the gas-phase reaction SnF4(NH3) → SnF4 + NH3 was studied in CCSD(T)//PBE0-D3(BJ) (remark: not checked against measurements), where its bond-breaking enthalpy at 298 K equals 112.7 kJ mol⁻¹.
MoO2Cl2 adsorbed on a full inhibitor layer of dichlorodimethylsilane (bound by SiMe2Cl2 → SiC2H6* + 2 Cl*; 2.0 per nm²), less one molecule per cell, on clean W(110) surface (supercell area of 1.48 nm²) was studied in rev-vdW-DF2//r2SCAN+rVV10 (remark: not checked against measurements), where its non-dissociative adsorption energy (negative if bound) equals -4.40 eV.